HSE06 ΔSCF on r²SCAN+rVV10 geometries run on α-cristobalite SiO₂(101) with 4.9 Q³ silanols/nm², C atom (in C7H10HfN; bonded to 2 H, N and Hf) of the adsorbed product of the step O-Hf(C5H5)(NMe2)2* → O-Hf(C5H5)(NMeCH2)* + HNMe2 (earlier: HfCp(NMe2)3 binds at O-H and loses NMe2 as HNMe2), at a coverage of 0.61/nm² (remark: not checked against measurements; the product may have lower forms) finished: C 1s core-level shift relative to C bonded to 3 H and one N in gas-phase CpHf(NMe2)3 = -1.94 eV
optB88-vdW//rev-vdW-DF2 run on Ru(0001) with adsorbed Ru(CH₂CHCH₂) (remark: the same calculation in rev-vdW-DF2 missed its lab check) finished: energy of formation from Ru(s), CH₄(g) and H₂(g) = 2.94 eV
r²SCAN+rVV10 run on ZrO₂ with the antipolar Pbca structure, in-plane lattice fixed to the polar phase's (111) plane at 0% biaxial strain, most stable orientation of this phase finished: effective coordination number of zirconium = 6.8, d_mean(Zr), bond length = 2.152 Å, effective coordination number of oxygen = 3.5, d_mean(O), bond length = 2.149 Å
HSE06-D3(BJ)//r²SCAN+rVV10 run on F/Si(001)-(2×1), reaction H2(g) + F* → H* + HF(g) (exchange with a surface group; the two bonds swap partners) at a surface Si atom, lateral cell area of 2.36 nm² (remark: not checked against measurements) finished: reactant adsorption energy (negative if bound) = -0.08 eV, net reaction energy including product desorption, from separated reactants to separated products = 0.75 eV, energy of reaction from isolated reactants to adsorbed products, before any product desorbs = 0.44 eV, desorption energy E_des (gaseous product) = 0.30 eV
rev-vdW-DF2 run on reaction AlH(Cp)* → Al(Cp)* + H* on Al-terminated γ-TiAl(110) finished: length of the breaking Al-H bond in the transition state = 2.90 Å, modulus of the imaginary harmonic frequency of the transition structure on a rigid slab = 490 1/cm, net charge on the adsorbate at the saddle point (Bader partitioning) = -1.07 e, ZPE difference between transition state and initial state = -0.07 eV
RPBE//rev-vdW-DF2 run on Ni(iPr-amd) adsorbed on Al/Ni-terminated NiAl(110), iPr-amd: N,N'-diisopropylacetamidinate (remark: the same calculation in rev-vdW-DF2 missed its lab check) finished: formation energy relative to Ni(s), CH₄(g), NH₃(g) and H₂(g) = 9.00 eV
harmonic transition-state theory on RPBE//rev-vdW-DF2 run on the reaction Al(N(CH3)2)2(MeCp)* → Al(N(CH3)2)2* + (MeCp)* on Al/Sc-terminated Al3Sc(111) finished: base-10 logarithm of the forward reaction rate constant in s⁻¹ at 200 °C = 11.9, base-10 logarithm of the forward reaction rate constant in s⁻¹ at 300 °C = 12.3, base-10 logarithm of the forward reaction rate constant in s⁻¹ at 400 °C = 12.6, log10(k_rev/s⁻¹) at 300 °C, per site at unit coverages = 0.7, log10 of the fraction of gas-phase collisions with the surface that lead to reaction at 300 °C = -8.3
optB88-vdW//rev-vdW-DF2 run on adlayer of iPr-dad on Co/Si-terminated CoSi(100), 1.56 nm² cell, iPr-dad: 1,4-diisopropyl-1,4-diazabutadiene (remark: not checked against measurements; a forced packing, past saturation) finished: average adsorption energy per adsorbate at a coverage of 3.2 nm⁻² (negative if bound) = -0.66 eV
rev-vdW-DF2 run on adlayer of MoCp on Mo(111), lateral cell area: 1.2 nm² (remark: a forced packing, past saturation) finished: work function Φ at 4.2 nm⁻² = 3.58 eV, mean net charge per adsorbate from Bader analysis, coverage 4.2 per nm² = -0.26 e, work function Φ at 5.8 nm⁻² = 4.49 eV, mean net charge per adsorbate from Bader analysis, coverage 5.8 per nm² = -0.20 e
rev-vdW-DF2 run on SiCl3N(C(CH3)(NCH(CH3)2))(CH(CH3)2) adsorbed on Si-terminated NiSi2(111) (remark: a lower, chelated state may have been missed) finished: longest intra-adsorbate C-C bond length = 1.53 Å, longest C–N bond in the adsorbed species = 1.51 Å, adsorbate N–Si bond length = 1.72 Å, longest Si–Cl bond in the adsorbed species = 2.06 Å
rev-vdW-DF2 run on the reaction AlH(CH3)2Cl* + Ir(CO)3* → Ir(CH3)(CO)3* + AlH(CH3)Cl* on Al/Ir-terminated IrAl(110) finished: length of the breaking Al-C bond in the transition state = 2.16 Å, C-Ir separation at the saddle point for the nascent bond = 2.50 Å, modulus of the imaginary harmonic frequency of the transition structure on a rigid slab = 404 1/cm, net charge on the adsorbate at the saddle point (Bader partitioning) = -1.04 e, ZPE difference between transition state and initial state = -0.05 eV
HSE06 hybrid DFT run on missing N atom near the interface of a Si₃N₄ film on Si(001), site in the amorphous Si₃N₄ film, 2.4 Å off interface 1, CN = 3 (Si) (remark: one site in one model) finished: net spin polarization N↑ − N↓ in charge state -1 = 0.00 μB, shortest Si-Si distance across the vacancy in charge state -1 = 2.42 Å